Simulation summary

crystal & space group & system & method & remark & result \\
\hline
bare Cu(111) & - & I atom (bonded to C, and to 3 Cu of the surface) of intact adsorbed CF3I, coverage 1.14 per nm² & r2SCAN on r2SCAN+rVV10 geometries & - & ground-state QTAIM charge of I 0.06 e; Bader charge on core-ionised I, counting the hole's positive charge 0.21 e; gain in QTAIM electron population of the adsorbate due to the core hole (exaggerates the charge transfer) 0.90 \\
IrSi & Pnma & interstitial I, another low site, I takes a site of Si and pushes that atom out, I next to 6 Ir and 3 Si, host Si displaced off the lattice sites, 0.13 Å from the nearest ideal Si site & DFT (r2SCAN) & - & net Bader charge of iodine 0.32 e; I Bader volume 18.7 Å3 \\
Ni3Si & Pm-3m, no. 221 & interstitial I, another low site, I takes a site of Si and pushes that atom out, I next to 11 Ni, one Si atom moved from its own site to a site of Ni, host Ni displaced off the lattice sites, 0.20 Å from the nearest ideal Si site & DFT (r2SCAN) & - & net Bader charge of iodine 0.04 e; I Bader volume 16.6 Å3 \\
bare Mo(110) slab & - & I atom (bonded to H, and to 2 Mo of the surface) of intact adsorbed HI, areal coverage of 0.89 per square nanometer & r2SCAN on r2SCAN+rVV10 geometries & at best metastable, as a reacted form is lower & ground-state QTAIM charge of I -0.01 e; Bader charge on core-ionised I, counting the hole's positive charge 0.11 e; gain in QTAIM electron population of the adsorbate due to the core hole (exaggerates the charge transfer) 0.89 \\
clean monoclinic ZrO2(-111) slab & - & I atom (bonded to Hf, and to 2 Zr of the surface) of intact adsorbed HfI4, areal coverage of 0.75 per square nanometer & r2SCAN on r2SCAN+rVV10 geometries & - & ground-state QTAIM charge of I -0.59 e; Bader charge on core-ionised I, counting the hole's positive charge 0.05 e; gain in QTAIM electron population of the adsorbate due to the core hole (exaggerates the charge transfer) 0.22 \\
clean NiSi(010) surface (indexed in Pnma with b as the shortest axis) & - & I atom (bonded to Si, and to Ni of the surface) of intact adsorbed SiI4, areal coverage of 0.89 per square nanometer & r2SCAN on r2SCAN+rVV10 geometries & the thin slab distorts; the surface is metastable, as it has a lower form; partly dissociated, with a bond stretched by over 18%; at best metastable, as a reacted form is lower & ground-state QTAIM charge of I -0.33 e; Bader charge on core-ionised I, counting the hole's positive charge 0.04 e; gain in QTAIM electron population of the adsorbate due to the core hole (exaggerates the charge transfer) 0.73 \\